Calculated properties

[rev-vdW-DF2] solid Ti(C5H4tBu)2Cl2, molecular crystal, space group P212121, 4 formula units per primitive cell: mean Ti–Cl bond distance = 2.369 Å, mean Ti–C bond distance = 2.410 Å, shortest intermolecular Cl···H distance = 2.53 Å, shortest intermolecular C···H distance = 2.67 Å, nearest H–H distance between neighbouring molecules = 2.14 Å